{"formula": "BaSrSi", "sg": "No. 216", "xc": "r²SCAN", "E_f [eV/atom]": -0.42}
{"formula": "NbPdGe", "sg": "No. 187", "xc": "HSE", "remark": "doubtful: it includes the strain energy of another functional's geometry", "E_f [eV/atom]": -0.51}